First-principles data

r2SCAN+rVV10 run on NdPaSe4 (space group C2/m) finished: volume = 31.4 Å3/atom
r2SCAN meta-GGA run on LuFe2B2 (space group I4/mmm) finished: first-neighbor distance r(B–B) = 1.98 Å, Fe–B nearest-neighbor distance = 2.18 Å, Lu–B nearest-neighbor distance = 2.62 Å